{"formula": "bulk GaP (F-43m) in which C substitutes for 6.25% of the P (N_C = 1.5×10²¹ cm⁻³)", "case": "periodic array of neutral dopants, at the undoped r2SCAN lattice, no spin-orbit coupling", "xc": "HSE06 on r2SCAN geometries", "remark": "not checked against measurements", "number of free holes per dopant": 1, "calculated band gap of the undoped host [eV]": 2.263}
{"formula": "cubic BN (F-43m) doped with Be on 6.25% of the B sites (5.3×10²¹ cm⁻³)", "case": "periodic array of neutral dopants, at the undoped r2SCAN lattice, no spin-orbit coupling", "xc": "LAK on r2SCAN geometries", "remark": "not checked against measurements", "number of free holes per dopant": 1}